Simulation summary

## Al1 Ti2 Zn1 (#139)
PBEsol results
Debye temperature from elastic wave velocities: 444.4 K